Relaxed structures from a DFT study of cyclo[C(CH)CCCHCH] adsorbed on Al-terminated D023-ZrAl3(110)

They can include metastable forms and reference structures, such as a clean host or a free molecule. Learned potentials proposed many of the starting structures, and made any amorphous part.

A slab (Al66C6H3Zr18), relaxed in rev-vdW-DF2 with the first 48 atoms held:
93
Lattice="12.1265 0 0 -0.2084 12.1247 0 0 0 25" pbc="T T F"
Al 6.063 0 6
Al 0.993 1.01 6
Al 8.05 2.021 6
Al 2.979 3.031 6
Al 10.036 4.042 6
Al 4.966 5.052 6
Al -0.104 6.062 6
Al 6.952 7.073 6
Al 1.882 8.083 6
Al 8.938 9.094 6
Al 3.869 10.104 6
Al 10.925 11.114 6
Al 3.529 0.505 7.417
Zr 10.662 1.439 7.417
Zr 5.437 2.602 7.417
Al 0.444 3.537 7.417
Al 7.502 4.546 7.417
Zr 2.508 5.481 7.417
Zr 9.41 6.644 7.417
Al 4.416 7.579 7.417
Al 11.474 8.588 7.417
Zr 6.481 9.523 7.417
Zr 1.256 10.685 7.417
Al 8.389 11.62 7.417
Al 6.063 0 8.834
Al 0.993 1.01 8.834
Al 8.05 2.021 8.834
Al 2.979 3.031 8.834
Al 10.036 4.042 8.834
Al 4.966 5.052 8.834
Al -0.104 6.062 8.834
Al 6.952 7.073 8.834
Al 1.882 8.083 8.834
Al 8.938 9.094 8.834
Al 3.869 10.104 8.834
Al 10.925 11.114 8.834
Zr 3.451 0.581 10.25
Al 10.584 1.516 10.25
Al 5.515 2.525 10.25
Zr 0.522 3.46 10.25
Zr 7.423 4.623 10.25
Al 2.43 5.558 10.25
Al 9.488 6.567 10.25
Zr 4.495 7.502 10.25
Zr 11.396 8.665 10.25
Al 6.403 9.599 10.25
Al 1.334 10.608 10.25
Zr 8.467 11.543 10.25
Al 6.067 0.017 11.605
Al 8.062 2.019 11.603
Al -0.09 6.074 11.583
Al 1.892 8.085 11.585
Al 3.871 10.108 11.589
Al 1.024 1.037 11.73
Al 2.962 3.018 11.747
Al 10.011 4.029 11.658
Al 4.976 5.055 11.726
Al 6.939 7.065 11.72
Al 8.946 9.117 11.716
Al 10.919 11.084 11.705
Zr 2.508 5.518 13.038
Zr 9.439 6.647 13.04
Zr 1.259 10.691 13.047
Zr 10.664 1.409 13.055
Zr 5.456 2.606 13.106
Zr 6.46 9.542 13.055
Al 0.412 3.652 13.206
Al 3.526 0.559 13.285
Al 7.425 4.628 13.325
Al 11.413 8.664 13.341
Al 4.489 7.526 13.409
Al 8.447 11.534 13.38
Al 1.907 8.126 14.232
Al 6.103 0 14.284
Al 8.14 2.022 14.256
Al -0.038 6.205 14.265
Al 3.865 10.111 14.258
Al 9.951 4.409 14.479
Al 6.953 7.071 14.547
Al 8.939 9.089 14.528
Al 10.883 11.019 14.535
Al 2.911 3.134 14.636
Al 4.987 5.085 14.57
Al 1.041 0.77 14.678
C 11.492 2.668 14.791
C 10.026 2.55 15.214
C 1.612 2.268 15.934
C 0.178 2.457 15.992
C 10.101 2.265 16.636
H 2.061 1.959 16.89
C 11.404 2.212 17.083
H 9.224 2.126 17.271
H 11.721 1.999 18.104

A slab (Al66C6H3Zr18), relaxed in rev-vdW-DF2 with the first 48 atoms held:
93
Lattice="12.1265 0 0 -0.2084 12.1247 0 0 0 25" pbc="T T F"
Al 6.063 0 6
Al 0.993 1.01 6
Al 8.05 2.021 6
Al 2.979 3.031 6
Al 10.036 4.042 6
Al 4.966 5.052 6
Al -0.104 6.062 6
Al 6.952 7.073 6
Al 1.882 8.083 6
Al 8.938 9.094 6
Al 3.869 10.104 6
Al 10.925 11.114 6
Al 3.529 0.505 7.417
Zr 10.662 1.439 7.417
Zr 5.437 2.602 7.417
Al 0.444 3.537 7.417
Al 7.502 4.546 7.417
Zr 2.508 5.481 7.417
Zr 9.41 6.644 7.417
Al 4.416 7.579 7.417
Al 11.474 8.588 7.417
Zr 6.481 9.523 7.417
Zr 1.256 10.685 7.417
Al 8.389 11.62 7.417
Al 6.063 0 8.834
Al 0.993 1.01 8.834
Al 8.05 2.021 8.834
Al 2.979 3.031 8.834
Al 10.036 4.042 8.834
Al 4.966 5.052 8.834
Al -0.104 6.062 8.834
Al 6.952 7.073 8.834
Al 1.882 8.083 8.834
Al 8.938 9.094 8.834
Al 3.869 10.104 8.834
Al 10.925 11.114 8.834
Zr 3.451 0.581 10.25
Al 10.584 1.516 10.25
Al 5.515 2.525 10.25
Zr 0.522 3.46 10.25
Zr 7.423 4.623 10.25
Al 2.43 5.558 10.25
Al 9.488 6.567 10.25
Zr 4.495 7.502 10.25
Zr 11.396 8.665 10.25
Al 6.403 9.599 10.25
Al 1.334 10.608 10.25
Zr 8.467 11.543 10.25
Al 8.028 2.008 11.588
Al 10.027 4.034 11.602
Al 12.016 6.054 11.585
Al 1.871 8.081 11.578
Al 3.856 10.068 11.579
Al 6.06 0.017 11.678
Al 2.968 3.027 11.715
Al 4.995 5.052 11.733
Al 6.942 7.049 11.718
Al 8.959 9.105 11.717
Al 10.918 11.117 11.717
Al 1.036 1.022 11.761
Zr 2.507 5.504 13.02
Zr 6.471 9.526 13.027
Zr 1.241 10.623 13.027
Zr 10.666 1.456 13.082
Zr 9.427 6.638 13.05
Al 3.559 0.319 13.169
Zr 5.416 2.585 13.223
Al 0.464 3.501 13.262
Al 4.473 7.541 13.309
Al 8.499 11.546 13.307
Al 7.437 4.658 13.414
Al 11.404 8.636 13.406
Al 8.082 2.111 14.217
Al 1.871 8.058 14.233
Al 10.046 4.072 14.273
Al -0.097 6.07 14.25
Al 3.819 9.995 14.276
Al 6.951 7.108 14.533
Al 8.948 9.103 14.548
Al 6.052 11.774 14.48
Al 1.001 0.933 14.612
Al 5.003 5.209 14.558
Al 10.912 11.086 14.566
Al 2.873 3.445 14.688
C 3.93 1.522 14.794
C 6.405 1.411 15.375
C 2.651 1.656 15.566
C 5.024 1.701 15.738
H 7.076 1.559 16.246
C 3.071 1.995 16.906
C 4.463 2.04 17.003
H 2.382 2.197 17.728
H 5.036 2.28 17.898

A slab (Al66C6H3Zr18), relaxed in rev-vdW-DF2 with the first 48 atoms held:
93
Lattice="12.1265 0 0 -0.2084 12.1247 0 0 0 25" pbc="T T F"
Al 6.063 0 6
Al 0.993 1.01 6
Al 8.05 2.021 6
Al 2.979 3.031 6
Al 10.036 4.042 6
Al 4.966 5.052 6
Al -0.104 6.062 6
Al 6.952 7.073 6
Al 1.882 8.083 6
Al 8.938 9.094 6
Al 3.869 10.104 6
Al 10.925 11.114 6
Al 3.529 0.505 7.417
Zr 10.662 1.439 7.417
Zr 5.437 2.602 7.417
Al 0.444 3.537 7.417
Al 7.502 4.546 7.417
Zr 2.508 5.481 7.417
Zr 9.41 6.644 7.417
Al 4.416 7.579 7.417
Al 11.474 8.588 7.417
Zr 6.481 9.523 7.417
Zr 1.256 10.685 7.417
Al 8.389 11.62 7.417
Al 6.063 0 8.834
Al 0.993 1.01 8.834
Al 8.05 2.021 8.834
Al 2.979 3.031 8.834
Al 10.036 4.042 8.834
Al 4.966 5.052 8.834
Al -0.104 6.062 8.834
Al 6.952 7.073 8.834
Al 1.882 8.083 8.834
Al 8.938 9.094 8.834
Al 3.869 10.104 8.834
Al 10.925 11.114 8.834
Zr 3.451 0.581 10.25
Al 10.584 1.516 10.25
Al 5.515 2.525 10.25
Zr 0.522 3.46 10.25
Zr 7.423 4.623 10.25
Al 2.43 5.558 10.25
Al 9.488 6.567 10.25
Zr 4.495 7.502 10.25
Zr 11.396 8.665 10.25
Al 6.403 9.599 10.25
Al 1.334 10.608 10.25
Zr 8.467 11.543 10.25
Al 6.072 0.008 11.603
Al 8.07 2.034 11.587
Al -0.091 6.098 11.579
Al 1.893 8.085 11.578
Al 3.874 10.112 11.585
Al 1.005 1.015 11.716
Al 10.039 4.024 11.677
Al 4.973 5.05 11.717
Al 6.932 7.061 11.718
Al 8.949 9.117 11.718
Al 10.896 11.115 11.733
Al 2.937 3.019 11.761
Zr 2.523 5.543 13.027
Zr 9.42 6.64 13.027
Zr 1.257 10.663 13.02
Zr 5.433 2.586 13.082
Zr 6.464 9.528 13.051
Zr 10.683 1.458 13.224
Al 0.413 3.723 13.168
Al 3.509 0.541 13.262
Al 7.392 4.62 13.307
Al 11.417 8.625 13.309
Al 4.487 7.53 13.407
Al 8.454 11.508 13.414
Al 8.016 1.93 14.216
Al 1.893 8.109 14.233
Al -0.055 6.171 14.277
Al 3.861 10.096 14.25
Al 5.845 12.094 14.273
Al 9.838 4.391 14.48
Al 6.943 7.063 14.548
Al 8.94 9.058 14.534
Al 2.972 3.11 14.611
Al 4.979 5.081 14.567
Al 10.887 10.958 14.558
Al 1.1 0.596 14.689
C 0.044 2.52 14.794
C 9.695 2.629 15.375
C 1.323 2.385 15.565
C 11.076 2.339 15.737
H 9.024 2.479 16.245
C 0.903 2.043 16.905
C 11.638 1.997 17.002
H 1.593 1.84 17.726
H 11.065 1.755 17.896

A slab (Al66C6H3Zr18), relaxed in rev-vdW-DF2 with the first 48 atoms held:
93
Lattice="12.1265 0 0 -0.2084 12.1247 0 0 0 25" pbc="T T F"
Al 6.063 0 6
Al 0.993 1.01 6
Al 8.05 2.021 6
Al 2.979 3.031 6
Al 10.036 4.042 6
Al 4.966 5.052 6
Al -0.104 6.062 6
Al 6.952 7.073 6
Al 1.882 8.083 6
Al 8.938 9.094 6
Al 3.869 10.104 6
Al 10.925 11.114 6
Al 3.529 0.505 7.417
Zr 10.662 1.439 7.417
Zr 5.437 2.602 7.417
Al 0.444 3.537 7.417
Al 7.502 4.546 7.417
Zr 2.508 5.481 7.417
Zr 9.41 6.644 7.417
Al 4.416 7.579 7.417
Al 11.474 8.588 7.417
Zr 6.481 9.523 7.417
Zr 1.256 10.685 7.417
Al 8.389 11.62 7.417
Al 6.063 0 8.834
Al 0.993 1.01 8.834
Al 8.05 2.021 8.834
Al 2.979 3.031 8.834
Al 10.036 4.042 8.834
Al 4.966 5.052 8.834
Al -0.104 6.062 8.834
Al 6.952 7.073 8.834
Al 1.882 8.083 8.834
Al 8.938 9.094 8.834
Al 3.869 10.104 8.834
Al 10.925 11.114 8.834
Zr 3.451 0.581 10.25
Al 10.584 1.516 10.25
Al 5.515 2.525 10.25
Zr 0.522 3.46 10.25
Zr 7.423 4.623 10.25
Al 2.43 5.558 10.25
Al 9.488 6.567 10.25
Zr 4.495 7.502 10.25
Zr 11.396 8.665 10.25
Al 6.403 9.599 10.25
Al 1.334 10.608 10.25
Zr 8.467 11.543 10.25
Al 8.055 2.02 11.587
Al 1.883 8.078 11.587
Al 3.889 10.106 11.595
Al 5.853 12.104 11.595
Al 1.003 1.034 11.716
Al 2.956 3.021 11.716
Al 10.055 4.053 11.665
Al 4.969 5.051 11.716
Al 12.011 6.043 11.665
Al 6.922 7.076 11.729
Al 8.935 9.124 11.729
Al 10.926 11.111 11.716
Zr 5.428 2.553 13.03
Zr 9.388 6.665 12.984
Zr 1.305 10.695 13.03
Zr 10.657 1.463 13.056
Zr 2.484 5.486 13.056
Zr 6.499 9.505 13.166
Al 7.465 4.5 13.293
Al 4.422 7.525 13.333
Al 11.519 8.625 13.293
Al 8.443 11.615 13.333
Al 3.463 0.569 13.434
Al 0.457 3.524 13.367
Al 8.027 2.005 14.27
Al 1.898 8.106 14.27
Al 3.873 10.108 14.26
Al 5.85 12.12 14.26
Al 9.974 4.005 14.436
Al -0.069 6.124 14.437
Al 0.998 1.048 14.546
Al 2.942 3.026 14.546
Al 4.955 4.992 14.516
Al 10.984 11.126 14.516
Al 6.801 6.892 14.553
Al 9.116 9.247 14.554
C 8.832 7.213 15.075
C 7.853 8.173 15.714
C 10.565 5.508 15.756
C 9.549 6.505 16.099
H 11.049 5.029 16.627
C 8.062 7.962 17.136
C 9.047 6.992 17.345
H 7.526 8.486 17.928
H 9.384 6.658 18.328

A slab (Al66C6H3Zr18), relaxed in rev-vdW-DF2 with the first 48 atoms held:
93
Lattice="12.1265 0 0 -0.2084 12.1247 0 0 0 25" pbc="T T F"
Al 6.063 0 6
Al 0.993 1.01 6
Al 8.05 2.021 6
Al 2.979 3.031 6
Al 10.036 4.042 6
Al 4.966 5.052 6
Al -0.104 6.062 6
Al 6.952 7.073 6
Al 1.882 8.083 6
Al 8.938 9.094 6
Al 3.869 10.104 6
Al 10.925 11.114 6
Al 3.529 0.505 7.417
Zr 10.662 1.439 7.417
Zr 5.437 2.602 7.417
Al 0.444 3.537 7.417
Al 7.502 4.546 7.417
Zr 2.508 5.481 7.417
Zr 9.41 6.644 7.417
Al 4.416 7.579 7.417
Al 11.474 8.588 7.417
Zr 6.481 9.523 7.417
Zr 1.256 10.685 7.417
Al 8.389 11.62 7.417
Al 6.063 0 8.834
Al 0.993 1.01 8.834
Al 8.05 2.021 8.834
Al 2.979 3.031 8.834
Al 10.036 4.042 8.834
Al 4.966 5.052 8.834
Al -0.104 6.062 8.834
Al 6.952 7.073 8.834
Al 1.882 8.083 8.834
Al 8.938 9.094 8.834
Al 3.869 10.104 8.834
Al 10.925 11.114 8.834
Zr 3.451 0.581 10.25
Al 10.584 1.516 10.25
Al 5.515 2.525 10.25
Zr 0.522 3.46 10.25
Zr 7.423 4.623 10.25
Al 2.43 5.558 10.25
Al 9.488 6.567 10.25
Zr 4.495 7.502 10.25
Zr 11.396 8.665 10.25
Al 6.403 9.599 10.25
Al 1.334 10.608 10.25
Zr 8.467 11.543 10.25
Al 6.067 0.007 11.578
Al 8.048 2.026 11.581
Al 10.04 4.042 11.583
Al 12.015 6.077 11.647
Al 1.874 8.091 11.576
Al 3.877 10.103 11.586
Al 1.006 1.008 11.719
Al 2.953 3.038 11.732
Al 4.965 5.06 11.72
Al 6.933 7.051 11.703
Al 8.933 9.084 11.679
Al 10.914 11.077 11.784
Zr 10.655 1.46 13.049
Zr 5.449 2.592 13.043
Zr 9.367 6.594 13.029
Zr 6.502 9.543 13.017
Zr 2.471 5.564 13.1
Al 11.33 8.523 13.221
Zr 1.282 10.653 13.156
Al 0.469 3.537 13.305
Al 3.45 0.608 13.43
Al 7.404 4.606 13.401
Al 4.634 7.472 13.354
Al 8.442 11.555 13.37
Al 6.087 0.024 14.228
Al 8.04 2.016 14.239
Al 9.96 3.99 14.24
Al 2.291 8.165 14.208
Al 3.998 10.187 14.244
Al 11.852 5.9 14.363
Al 0.955 1.159 14.519
Al 2.961 3.07 14.533
Al 8.945 9.089 14.493
Al 4.972 5.047 14.556
Al 6.98 7.067 14.566
Al 10.82 11.343 14.711
C 0.388 9.06 14.764
C 1.18 6.746 15.42
C 0.288 10.374 15.372
C 0.897 8.135 15.78
H 1.71 6.172 16.19
C 0.813 10.24 16.701
C 1.173 8.915 16.949
H 0.892 11.053 17.425
H 1.615 8.525 17.865
